YScN2 (I41/amd), (110) surface, 13.3 Å film / r2SCAN / ionization energy: 3.19 eV
tetragonal dicobalt boride (Co2B) (I4/mcm, tetragonal), Sc_Co defect, substituted fraction x = 1/16 / r2SCAN / N(E) within ~0.4 eV of E_F: 0.643 states/eV per atom / spin polarisation in the vicinity of the Fermi level: -55.95 % / total spin magnetic moment of the cell: 17.66 μB / largest local magnetic moment (spin contribution): 1.622 μB
monoclinic VSnS2Se2 (Pm, monoclinic) / BEEF-vdW / N(E) within ~0.4 eV of E_F: 0.537 states/eV per atom / spin polarisation in the vicinity of the Fermi level: 49.28 % / largest local magnetic moment (spin contribution): 0.998 μB
trigonal Mn6CN2 (P-31m, trigonal), H_i^{0} defect, 27-atom cell, chemical potentials of the pure elements / OFR2 (remark: doubtful: it includes the strain energy of another functional's geometry) / E_form: 0.09 eV
monoclinic Y6PSe3S2(010) surface (C2/m, monoclinic), 11.8 Å slab / HSE06 (remark: doubtful: it includes the strain energy of another functional's geometry) / surface energy: 0.97 J m⁻²
rhombohedral Y2Ga2Se (R-3m, rhombohedral), I_Se defect, substituted fraction x = 1/7 / HSE06 / energy of substitution: 2.11 eV
NaAgF2 (R-3m), (100) surface, 13.6 Å film / r2SCAN / ionization energy: 6.05 eV
monoclinic InGa7P6As2 (Cm, monoclinic), Al_Ga defect (site 4 of 7), 14.3% Al-doped / HSE06 / theoretical maximum gap around the Fermi energy: 2.007 eV / theoretical occupied-unoccupied gap: 2.007 eV
SrScP (P4/nmm) / PBEsol / E_form: -0.96 eV/atom
tetragonal Ca2AsH(100) surface (P4/nmm, tetragonal), 10.9 Å slab / r2SCAN / electron affinity (EA): 1.58 eV
trigonal Ge2SSe (P3m1, trigonal) / rVV10 / N(E) within ~0.4 eV of E_F: 0.059 states/eV per atom
La2BiTe (R-3m), (11-20) surface, 4.6 Å film / HSE06 / N(E) within ~0.2 eV of E_F: 0.619 states/eV per atom
trigonal Y2CuAl3 (P3m1, trigonal), Zn_Cu defect, substituted fraction x = 1/4 / HSE06 (remark: doubtful: it includes the strain energy of another functional's geometry) / energy of substitution: -0.38 eV
rhombohedral PtCoO2 (R-3m, rhombohedral), Si_Co defect, substituted fraction x = 1/7 / r2SCAN / lattice parameter a: 2.821 Å / lattice parameter c: 17.81 Å / average bond length at the dopant site (6 nearest neighbors): 1.796 Å / per-atom volume change ΔV/V_0: 0.036 %
orthorhombic VPd5(100) surface (Cmmm, orthorhombic), 3.8 Å slab / HSE06 (remark: doubtful) / electron work function: 4.54 eV
monoclinic Rh2Ni5Al7 (P2/m, monoclinic), V_Al^{0} defect (site 4 of 4), 28-atom cell, chemical potentials of the pure elements / SOGGA / E_form: 2.83 eV